- HfTaSi2O8 in C2/m, -0.75% biaxial strain in the (100) plane: DFT-r2SCAN (remark: doubtful) density of states within about 0.4 eV of the Fermi level 0.082 states/eV per atom
- 2H-Si: DFT (LDA) bulk modulus 93 GPa [experiment: Si (diamond, Fd-3m): bulk modulus = 98 GPa]
- Mo2RhPt in Pmm2, -1.6% biaxial strain in the (100) plane: DFT-r2SCAN (remark: doubtful) mean Fermi velocity 4.429 10⁵ m/s
- NaMgF3 in Pm-3m: DFT-PBE density 2.822 g/cm³, mean distance to the nearest neighbour 2.136 Å, lattice constant a 3.944 Å, mean distance from the Na site to its 12 nearest neighbours 2.789 Å [experiment: a = 3.96 Å (cubic perovskite, above 900 C); NaMgF3 (neighborite, perovskite type, Pcmn, Pnma): density = 3.058 g/cm³ (X-ray density)]